Within DFT-PBE, the (110) surface of Ba2Te3 [I41md] (4.7 Å film) is found to have a surface energy γ of 0.24 J m⁻². A (10-10) slab of Cd6Te5Se [P31m, #157] (d_slab = 20.8 Å) was studied in PET-OMat-S+D3(BJ) (machine-learned potential), where its surface energy γ equals 0.33 J m⁻². Within ADP (force field), a (111) slab of Nb [Im-3m, #229] (d_slab = 6.6 Å) is found to have a surface energy γ of 2.04 J m⁻². Experiment gives Nb (Im-3m) a mean surface energy of 2.1 J/m² (high temperature, near melting point). Within DFT-PBE, the (10-10) surface of NiAs-type SnCu [P63/mmc] (14.2 Å film) is found to have a surface energy γ of 0.74 J m⁻². Within DFT-PBEsol, the (001) surface of EuS [Fm-3m] (8.6 Å film) is found to have a surface energy γ of 0.59 J m⁻². A (11-20) slab of PbSiC2 [R3m, #160] (d_slab = 6.8 Å) was studied in PBEsol+D3(BJ) (remark: doubtful: it includes the strain energy of another functional's geometry), where its surface energy γ equals 0.99 J m⁻². A (10-10) slab of NaSrAs (sodium strontium arsenide) [P-62m, #189] (d_slab = 20.2 Å) was studied in WC (remark: doubtful: it includes the strain energy of another functional's geometry), where its surface energy γ equals 0.80 J m⁻². A (010) slab of Ga2AlAsSb2 [Imm2, #44] (d_slab = 4.3 Å) was studied in DFT-PBE, where its surface energy γ equals 0.41 J m⁻². A (110) slab of intermetallic Fe2Co [Cmme, #67] (d_slab = 5.8 Å) was studied in PET-OMat-S (machine-learned potential), where its surface energy γ equals 2.64 J m⁻². A (11-20) slab of ordered GaP0.4As0.6 [R3m, #160] (d_slab = 7.9 Å) was studied in PBE+D3(BJ) (remark: doubtful: it includes the strain energy of another functional's geometry), where its surface energy γ equals 0.86 J m⁻². Within DFT-PBE, the (100) surface of VTiO4 [Cmmm] (6.5 Å film) is found to have a surface energy γ of 0.15 J m⁻². A (100) slab of tetragonal WO3 [P4/ncc, #130] (d_slab = 5.2 Å) was studied in DFT (r2SCAN), where its surface energy γ equals 0.91 J m⁻². Within PET-OMat-S (machine-learned potential), the (11-20) surface of Ga4AlP2As3 [R3m] (7.8 Å film) is found to have a surface energy γ of 0.62 J m⁻². A (0001) slab of intermetallic WRh3 [P6_3/mmc, #194] (d_slab = 4.4 Å) was studied in PET-OMAD-S (machine-learned potential), where its surface energy γ equals 2.27 J m⁻². Within DFT-PBEsol, a (001) slab of intermetallic Ag2In5 [C2/m, #12] (d_slab = 21.3 Å) is found to have a surface energy γ of 0.53 J m⁻². Within DFT-PBEsol, a (11-20) slab of ordered Ga0.5Al0.5P [P3m1, #156] (d_slab = 3.8 Å) is found to have a surface energy γ of 0.73 J m⁻².